First-principles data

crystal	space group	case	functional	remark	workfunction [eV]
ZrPtGe(001) slab	Pnma	7.7 Å film	DFT-r2SCAN	-	4.02
La<sub>2</sub>PdGe<sub>2</sub>(010) slab	C2/m	4.4 Å film	rev-vdW-DF2	-	2.76
LaAs<sub>2</sub>(010) slab	P2<sub>1</sub>/c	6.8 Å film	rev-vdW-DF2	-	4.17
Ta<sub>3</sub>Pt<sub>4</sub>	-	(110) film, about 7 Å thick	DFT-HSE06	-	4.84
α-MoB<sub>2</sub>(11-20) slab	P6/mmm	6.0 Å film	DFT-r2SCAN	-	5.32
Ni2AgSi	P4/mmm	(110) surface, 9.7 Å film	DFT-r2SCAN	-	4.60
NiHfAs<sub>2</sub>(100) slab	P4/nmm	5.7 Å film	DFT (LDA)	-	4.70
HfZrGe<sub>2</sub>(010) slab	Pmc2<sub>1</sub>	16.0 Å film	DFT-PBEsol	-	3.85
ZnMoF<sub>6</sub>	C2/m	sheet, 2 layers	DFT (LDA)	-	6.21
Mg<sub>3</sub>YSc<sub>3</sub>(0001) slab	P6<sub>3</sub>/m	7.8 Å film	HSE03	-	3.67
BaMgZn<sub>2</sub>Ga<sub>2</sub>(11-20) slab	P-3m1	8.8 Å film	DFT-r2SCAN	-	3.44
BaCa2Sn	Cmcm	(001) surface, 4.5 Å film	DFT-r2SCAN	-	2.34
Mn2CoAl2B2	Cmmm	(100) surface, 4.3 Å film	DFT-r2SCAN	-	4.34
V<sub>3</sub>Cr<sub>4</sub>(11-20) slab	R3m	4.0 Å film	r²SCAN+rVV10	-	4.71
PdPb<sub>2</sub>(100) slab	I4/mcm	6.9 Å film	DFT-r2SCAN	doubtful	3.62
Y6Al2C	Fm-3m	(111) surface, 16.6 Å film	DFT-HSE06	-	3.65
CaLa<sub>5</sub>(110) slab	P4/mmm	10.3 Å film	HSEsol	-	2.78
Hf<sub>5</sub>Pd<sub>3</sub>(110) slab	P4/mmm	4.6 Å film	DFT-HSE06	-	3.86
YMnC<sub>2</sub>(11-20) slab	P6<sub>3</sub>/mmc	6.7 Å film	DFT-PBEsol	-	3.10
ZrPtZnIn(110) slab	F-43m	4.6 Å film	DFT-HSE06	-	4.35
IrRh<sub>2</sub>(001) slab	I4<sub>1</sub>/amd	5.7 Å film	DFT-r2SCAN	-	5.17
TiNb5Mo6	Immm	(001) surface, 20.3 Å film	DFT-HSE06	-	4.65
YScN<sub>2</sub>(010) slab	C2/m	5.0 Å film	DFT-PBEsol	doubtful	3.06
ZrCo<sub>4</sub>Ge<sub>6</sub>(001) slab	I-42m	8.5 Å film	DFT-PBEsol	-	4.95
Y<sub>5</sub>GaAl<sub>4</sub>(110) slab	P4/mmm	7.5 Å film	DFT-HSE06	-	3.72
Y<sub>6</sub>C<sub>2</sub>N(010) slab	C2/m	5.3 Å film	DFT-PBEsol	-	2.90
MgTiNi(100) slab	P4/nmm	6.0 Å film	TM	-	3.75
AgCu<sub>3</sub>Ni<sub>2</sub>Sn<sub>2</sub>(11-20) slab	R-3m	4.3 Å film	DFT-PBEsol	-	4.50
Ni<sub>2</sub>AuZn	-	(100) film, about 8 Å thick (on the ordered crystal's own axes)	DFT-PBEsol	-	5.08
CaRhSn<sub>2</sub>	-	(001) film, about 15 Å thick, with In for the outermost Sn	SCAN+rVV10	-	4.12
TaCo8	I4/mmm	(101) surface, 9.6 Å film	HSEsol	-	4.29
CrMnSe<sub>4</sub>	P2/m	sheet, 2 layers	DFT-r2SCAN	-	5.87